Calculated properties

r2SCAN+rVV10 gives wz-GaN:Li,Ta with 12.5% Li and 12.5% Ta as percentages of all cation sites (0 GPa, Ga$_{36}$Li$_6$Ta$_6$N$_{48}$ quasirandom supercell, single configuration) an average Bader charge of N of -1.67 e.